DFT results

PBEsol run on α-cristobalite SiO2(101) surface with 4.9 single silanol groups per nm², band of the Si-O stretch of OH bonded to Si (mixed with the bend of OH bonded to Si; motion of the slab's own bonds; 5 modes per cell) at the reacting site before the step O-SiMe3* + MoO2Cl2 → O-MoO2Cl* + SiMe3Cl (earlier: SiMe3(NMe2) binds at O-H and loses NMe2 as HNMe2), 1.6 nm² cell (remark: such values missed their lab check in r2SCAN+rVV10) finished: intensity-weighted centroid of the harmonic frequencies = 903 1/cm